Calculated properties

In experiments on HfC (Fm-3m), the work function is 3.3 eV (approximate value). When the (001) facet of rock-salt hafnium carbide (7.0 Å film) is calculated with PBE, the E_vac − E_F is 3.87 eV.
We ran MACE-MPA-0 (machine-learned potential) on the (101̄0) facet of ThRh₂ in P6₃/mmc (16.2 Å film) and found that its surface energy per unit area is 1.53 J/m2.